First-principles data

| crystal | space group | case | functional | carbon-13 contact hyperfine coupling [MHz] | anisotropic ¹³C HFC A_aniso (A∥ = A_iso + 2A_aniso) [MHz] | Voronoi spin population of the atom [electrons] |
|---|---|---|---|---|---|---|
| alpha-quartz SiO2 | P3221 | Al on Si's site next to C on Si's site, charge +1, spin 1, about C1 symmetry, nucleus: C with 3 O at 1.25 to 1.29 Å, part of the defect, 2.52 Å from the atom with the most spin | PBEsol on HSE06 geometries | -0.23 | 0.41 | -0.002 |